Task: estimate the GGA-PBE result for Hf₅Ti₅Nb₂ [Pm] (1:1 superlattice).
Answer: mean distance from Ti to its 12 nearest neighbours 3.048 Å and mean distance from Hf to its 12 nearest neighbours 3.080 Å